We ran HSE06 hybrid DFT on Y6BiSe5 (space group C2/m) (remark: doubtful: it includes the strain energy of another functional's geometry) and found that its ΔE_f is -1.8 eV/atom.

We ran rVV10 on neutral V_S (site 4 of 4) in Pt₂S₂SeTe (space group P3m1, no. 156) (36-atom supercell, elemental reference states) and found that its energy of formation is 1.4 eV.

When the (101) surface of Cu2ZrF8 (space group I422) (9.4 Å film) is calculated with HSE06 hybrid DFT, the E_vac − E_CBM is 5.7 eV.

When Nb_Sc in ScNi₂ (space group Fd3̄m, no. 227) (site fraction 1/8) is calculated with MACE-MPA-0 (machine-learned potential), the substitution energy E_sub is 1.1 eV.

We ran MS1 on neutral Cuᵢ in LaAuS₂ (space group Pbcm, no. 57) (periodic cell with 32 atoms) (remark: doubtful) and found that its total magnetization of the cell is 0.067 Bohr magnetons and its maximum local spin moment is 0.003 Bohr magnetons.

We ran DFT (PBEsol) on the (10-10) surface of ZrPd2Sb (space group P63/mmc) (11.5 Å film) and found that its surface energy σ is 1.7 J/m².

We ran DFT-LDA on VNiGe (space group P21/m) (remark: doubtful: it includes the strain energy of another functional's geometry) and found that its ΔE_f is -0.3 eV/atom.

We ran rMS-RPBEl on K2CdSbH (space group P21/m) (remark: doubtful) and found that its harmonic mean of the directional hole effective masses is 0.403 m0.

When neutral V_Ga (site 3 of 6) in Ga₆AlP₆As (space group R3m, no. 160) (42-atom supercell, elemental reference states) is calculated with DFT-LDA (remark: doubtful: it includes the strain energy of another functional's geometry), the energy of formation is 4.1 eV.

We ran HSE06 hybrid DFT on In_Zn (site 1 of 3) in Cd₂HgZn₃S₆ (space group P3m1, no. 156) (site fraction 1/12) (remark: doubtful) and found that its total magnetization of the cell is 0.000 Bohr magnetons and its maximum local spin moment is 0.000 Bohr magnetons.

We ran DFT (PBEsol) on Mg3NbIr4 (space group P4/mmm) and found that its density of states within about 0.4 eV of the Fermi energy is 0.268 states/eV per atom.

When a sheet of PbFAt (space group P4/nmm, no. 129) (2L) is calculated with MGGAC, the ionization potential (IP) is 6.5 eV.

We ran TM on a SrPt₂GaGe(100) slab (space group P4/nmm, no. 129) (6.5-Å-thick slab) (remark: doubtful) and found that its density of states within about 0.2 eV of the Fermi energy is 0.423 states/eV per atom.

When a TaNb₄Ru₅(110) slab (space group P4/m, no. 83) (10.1-Å-thick slab) is calculated with r2SCAN meta-GGA, the surface energy σ is 2.5 J/m².

We ran DFT (PBEsol) on vanadium replacing Ga in delafossite CuGaO₂ (dopant: V, 14.3%) and found that its total magnetization of the cell is 2 Bohr magnetons and its maximum local spin moment is 1.812 Bohr magnetons.

When a neutral Sb interstitial in Al3AsSb2 (space group P63mc) (48-atom cell) is calculated with rVV10 (remark: doubtful: the moment doesn't fit the electron count, so bands are partly filled on this k-mesh), the total magnetization of the cell is 0.580 Bohr magnetons and the maximum local spin moment is 0.037 Bohr magnetons.

We ran r2SCAN meta-GGA on Li2AuGe (space group F-43m) and found that its density of states within about 0.4 eV of the Fermi energy is 0.238 states/eV per atom.

We ran HSE06 hybrid DFT on Sr₂Pd (space group I4/mmm, no. 139) and found that its density of states within about 0.4 eV of the Fermi energy is 0.518 states/eV per atom.

When Ag substituting for Cu in Cu2InFeSe4 (space group I-42m) (1 in 8) is calculated with DFT (PBEsol), the density of states within about 0.4 eV of the Fermi energy is 0.502 states/eV per atom, the spin polarization around the Fermi energy is -14.96 %, the total magnetization of the cell is 16 Bohr magnetons and the maximum local spin moment is 3.125 Bohr magnetons.

When C_O in Mg₂VO₄ (space group Fd3̄m, no. 227) (site fraction 1/16) is calculated with DFT (PBEsol), the density of states within about 0.4 eV of the Fermi energy is 0.278 states/eV per atom, the spin polarization around the Fermi energy is 92.12 %, the total magnetization of the cell is 2 Bohr magnetons and the maximum local spin moment is 0.650 Bohr magnetons.

When Ta5MoC5 (space group P1) is calculated with HSE06 hybrid DFT (remark: doubtful: it includes the strain energy of another functional's geometry), the ΔE_f is -0.7 eV/atom.

When SrAu₂Ge₂ (space group P4/nmm, no. 129) is calculated with HSE06 hybrid DFT, the calculated band gap is 0.0 eV.

We ran SCAN on Ca₂Sb₂O₂Se₃ (space group C2/m, no. 12) and found that its electron effective mass m* is 0.31 m0.

When TiTe (space group P6̄m2, no. 187) is calculated with rev-vdW-DF2, the density of states within about 0.4 eV of the Fermi energy is 0.598 states/eV per atom.